Calculated properties

crystal & symmetry & theory & remark & E_form [eV per atom] & observed \\
\hline
cesium aluminum hydride & #216 & HSE06 & - & -0.24 & CsAlH4 (phase not stated): formation enthalpy -165 kJ/mol (298 K) \\
Au4K2Rb4BrCl & #44 & PBEsol & - & -0.69 & - \\
SnInAg & #46 & TPSS & doubtful: it includes the strain energy of another functional's geometry & -0.05 & - \\
Cu3SrS3O & #6 & r2SCAN+D3(BJ)-ATM & - & -0.80 & - \\